Computed values

Q: What does r2SCAN meta-GGA give for Sr3Ga2O6 (space group I4/mmm)?
A: The effective mass of electrons is 0.38 m0.

Q: What does r2SCAN meta-GGA give for In4SbP3 (space group P-43m)?
A: The effective mass of electrons is 0.04 m0.